- GdCoGa2 [Cmmm, no. 65]: MACE-MPA-0 (machine-learned potential) average volume per atom 18.4 Å³ per atom
- NbCo2 [P6_3/mmc, no. 194]: PBEsol+SOC N(E) within ~0.4 eV of E_F 1.474 states/eV per atom, maximum local spin moment 0.527 μ_B, maximum absolute m_orb over all atomic sites 0.037 μ_B
- RbKZnSe [F-43m, no. 216]: HSE06 C44 10.14 GPa, ν_H 0.267, aggregate compressional wave velocity V_P 2.869 km s⁻¹, speed of sound (shear waves, polycrystal) 1.618 km s⁻¹, elastic Debye temperature θ_D 166.1 K
- BeZn3Se2Te2 [Pmm2, no. 25]: PBEsol onset energy of strong light absorption (abs. coeff. 10/μm) 2.510 eV, R at 589 nm 28.36 %, refractive index at a wavelength of 589 nm 3.269, extinction coefficient at 589 nm 0.167, refractive index at a wavelength of 193 nm 1.657, extinction coefficient at 193 nm 2.504
- Co6NiTa2V2 [P3m1, no. 156], -1.5% (0001) biaxial strain: r2SCAN a-axis length 3.917 Å, length of lattice vector c 9.953 Å, mass density 11.00 g/cm3, average distance from each atom to its closest neighbor 2.358 Å, shortest Co–neighbor distance in the first coordination shell 2.262 Å, longest center-to-vertex distance in the Co coordination polyhedron 2.817 Å
- CaTiPb2O6 [F-43m], on the lattice of SrTiPb2O6: EV93 (remark: doubtful) harmonic average of the effective mass of holes over crystal directions 1.461 m_0
- TiPdSi2 [P4/mmm, no. 123], +2% (001) biaxial strain: r2SCAN a-axis length 4.060 Å, length of lattice vector c 3.469 Å, mass density 6.113 g/cm3, average distance from each atom to its closest neighbor 2.670 Å, shortest Ti–neighbor distance in the first coordination shell 2.670 Å, longest center-to-vertex distance in the Ti coordination polyhedron 2.871 Å
- RuPd3Co2Si3 [Amm2]: LAK computed VBM–CBM gap 0.00 eV
- BaVS3 [Pm-3m], at 6 GPa: PBEsol (remark: doubtful) net spin moment 0.06 μB/atom
- InGaTe2 [P3m1]: HSEsol computed VBM–CBM gap 0.87 eV
- Ba2RuCdN [P4/mmm, no. 123]: HSE06 lowest Γ-point phonon frequency excluding acoustic modes (imaginary reported as negative) 16.69 cm⁻¹
- CdPd2Ag [Fm-3m, no. 225]: r2SCAN average volume per atom 16.5 Å³ per atom